DFT results

| formula | space group | system | functional | EA [eV] |
|---|---|---|---|---|
| GeO4Si | No. 109 | (110) face, film thickness 8.6 Å | DFT (PBE) | 5.3 |